Crystal & Space group & Functional & ΔE vs. HCP [meV/atom] \\
\hline
Xe & Fmmm, No. 69 & SCAN+rVV10 & 26.98 \\
Kr & Fm-3m, No. 225 & r²SCAN+D3(BJ)-ATM+SOC & 0.01 \\
bcc Ar & - & LDA & 7.28 \\